With DFT (r2SCAN), we obtain for MgSnAsP in I212121 a hole mass (harmonic mean over directions) of 0.269 m_e.